Simulation summary

Task: estimate the evGW0@r2SCAN result for La5YO9 (No. 156).
Answer: computed Eg (direct) 5.765 eV